Computed values

## monoclinic Ag3 Br2 F6 Mn1 in C2/m
r2SCAN results
Curie temperature (Tc): 27 K
magnetic ordering temperature in the mean-field approximation: 31 K
Curie-Weiss temperature θ$_{CW}$: 31 K
spin wave (SW) bandwidth W$_{SW}$: 10 meV

## wurtzite ZnO in P63mc, interstitial Mn, in the growth that favours it most
r²SCAN with HSE06 band edges results
remark: further charges may be stable
E$_{form}$ at the VBM (q = +2): -1.83 eV

## γ-Sr$_{2}$GeSe$_{4}$
r²SCAN+rVV10 results
square root of the per-axis mean-square displacement (MSD) of Sr at 0 K: 0.050 Å
square root of the per-axis mean-square displacement (MSD) of Ge at 0 K: 0.042 Å
square root of the per-axis mean-square displacement (MSD) of Se at 0 K: 0.047 Å

## orthorhombic Ga1 La4 N2 in Cmcm
r2SCAN results
total magnetic moment per atom: 0.00 Bohr magnetons per atom

## rhombohedral O12 W1 Y6 in R$\bar{3}$, W$_{\mathrm{i}}$ center
r²SCAN with HSE06 band edges results
remark: further charges may be stable
emission FWHM at 300 K for electron capture in charge state +6: 0.68 eV

## orthorhombic Ag2 Bi1 O3 in Pnn2, Cl$_{\mathrm{O}}$ center, Wyckoff 4c, x = 0.11, y = 0.71, z = 0.51, at equilibrium with the competing phases the host would decompose into
r²SCAN with HSE06 band edges results
remark: further charges may be stable
E$_{form}$ at the VBM (q = +1): 0.70 eV

## La2Ni4IrGe3 in P-4m2
r2SCAN results
Ranganathan–Ostoja-Starzewski anisotropy index: 0.65

## orthorhombic uranyl chloride in Pnma, T/K = 300
r2SCAN results
wavenumber below which modes carry 50% of the heat in a polycrystal with 100 nm grains: 51 cm^-1
wavenumber below which modes carry 90% of the heat in a polycrystal with 100 nm grains: 252 cm^-1